DFT results

Nb14S5 in Pnma, (101) surface | r²SCAN+rVV10 | specific surface energy: 2.02 J m⁻²
La2MgIrO6 in P21/c, no. 14, (0 0 1) facet | r2SCAN meta-GGA | specific surface energy: 1.49 J m⁻²
Ti6Rh7Ga16 in Fm-3m, (110) surface | r2SCAN meta-GGA | specific surface energy: 1.41 J m⁻²
hexagonal Y2O2S in P-3m1, (01-11) surface | r2SCAN meta-GGA | specific surface energy: 0.81 J m⁻²
ordered BeSn0.5Si0.5As2 in I-4, no. 82, (2 1 3) facet | r²SCAN+rVV10 (remark: may be polar) | specific surface energy: 1.14 J m⁻²
Ta2W in I4/mmm, no. 139, (1 0 2) facet | r2SCAN meta-GGA | specific surface energy: 3.07 J m⁻²
TaRhP in Pnma, no. 62, (1 1 2) facet | r2SCAN meta-GGA | specific surface energy: 1.71 J m⁻²
CoPt2 in I41/amd, (116) surface | r2SCAN meta-GGA | specific surface energy: 1.71 J m⁻²
Ni5(PO4)4 in P-1, no. 2, (0 2 -1) facet | r2SCAN meta-GGA | specific surface energy: 0.70 J m⁻²
Ag2CuGeSe4 in I-42m, (001) surface | r²SCAN+rVV10 | specific surface energy: 0.58 J m⁻²
Zr4Cu2In5 in C2/m, no. 12, (3 1 1) facet | r2SCAN meta-GGA | specific surface energy: 1.21 J m⁻²
Pb2GeO4 in P42/mbc, no. 135, (1 1 0) facet | r²SCAN+rVV10 | specific surface energy: 0.49 J m⁻²
Ag3InI6 in C2, no. 5, (0 0 1) facet | r²SCAN+rVV10 | specific surface energy: 0.23 J m⁻²
MgVO3 in Cmcm, no. 63, (1 0 1) facet | r2SCAN meta-GGA | specific surface energy: 0.88 J m⁻²
ordered Mg0.5Zn0.5SiP2 in I-4, no. 82, (1 0 3) facet | r2SCAN meta-GGA (remark: may be polar) | specific surface energy: 1.04 J m⁻²
Hf3O in R-3c, no. 167, (11-26) facet | r2SCAN meta-GGA | specific surface energy: 2.24 J m⁻²